Computed values

## MoO3 (space group Cm), gap: G0W0
the Bethe-Salpeter equation (on r²SCAN's bands, from G0W0's gap) results
theoretical excitation energy of the lowest bright exciton (using the G0W0 quasiparticle gap): 3.41 eV

## orthorhombic NaSbO$_{2}$ (space group Pca2$_{1}$), gap: G0W0
the Bethe-Salpeter equation (on r²SCAN's bands, from G0W0's gap) results
theoretical excitation energy of the lowest bright exciton (using the G0W0 quasiparticle gap): 4.42 eV

## triclinic In$_{2}$SbP$_{2}$F$_{12}$Cl$_{3}$ (space group P1), gap: G0W0
the Bethe-Salpeter equation (on r²SCAN's bands, from G0W0's gap) results
theoretical excitation energy of the lowest bright exciton (using the G0W0 quasiparticle gap): 5.60 eV

## monoclinic TiAlNd$_{2}$O$_{5}$N (space group P2$_{1}$/m), gap: G0W0
the Bethe-Salpeter equation (on r²SCAN's bands, from G0W0's gap) results
remark: 4f levels left out
theoretical excitation energy of the lowest bright exciton (using the G0W0 quasiparticle gap): 3.33 eV

## triclinic In$_{3}$SnP$_{3}$F$_{18}$Cl$_{2}$ (space group P1), gap: G0W0
the Bethe-Salpeter equation (on r²SCAN's bands, from G0W0's gap) results
theoretical excitation energy of the lowest bright exciton (using the G0W0 quasiparticle gap): 5.10 eV

## Cs4Sn2Br3Cl9 (space group P4mm), gap: G0W0
the Bethe-Salpeter equation (on r²SCAN's bands, from G0W0's gap) results
theoretical excitation energy of the lowest bright exciton (using the G0W0 quasiparticle gap): 4.02 eV

## monoclinic WNaO$_{2}$N (space group C2/c), gap: G0W0
the Bethe-Salpeter equation (on r²SCAN's bands, from G0W0's gap) results
theoretical excitation energy of the lowest bright exciton (using the G0W0 quasiparticle gap): 3.54 eV

## rhombohedral TlNa$_{3}$F$_{6}$ (space group R3), gap: G0W0
the Bethe-Salpeter equation (on r²SCAN's bands, from G0W0's gap) results
theoretical excitation energy of the lowest bright exciton (using the G0W0 quasiparticle gap): 5.71 eV

## TlPO3 (space group Pnma), gap: G0W0
the Bethe-Salpeter equation (on r²SCAN's bands, from G0W0's gap) results
theoretical excitation energy of the lowest bright exciton (using the G0W0 quasiparticle gap): 6.10 eV

## monoclinic SbB$_{3}$O$_{6}$ (space group C2), gap: G0W0
the Bethe-Salpeter equation (on r²SCAN's bands, from G0W0's gap) results
theoretical excitation energy of the lowest bright exciton (using the G0W0 quasiparticle gap): 6.05 eV

## In4Ge(PF6)4Cl2 (space group C2), gap: G0W0
the Bethe-Salpeter equation (on r²SCAN's bands, from G0W0's gap) results
theoretical excitation energy of the lowest bright exciton (using the G0W0 quasiparticle gap): 5.83 eV

## triclinic (C$_{2}$H$_{6}$)(CH$_{4}$)(HCl)$_{2}$(PCl$_{2}$F) (space group P-1)
the Bethe-Salpeter equation (on r²SCAN's bands, from G0W0's gap) results
theoretical excitation energy of the lowest bright exciton (using the G0W0 quasiparticle gap): 5.70 eV

## LiSbO2 (space group P21/c), gap: G0W0
the Bethe-Salpeter equation (on r²SCAN's bands, from G0W0's gap) results
theoretical excitation energy of the lowest bright exciton (using the G0W0 quasiparticle gap): 4.45 eV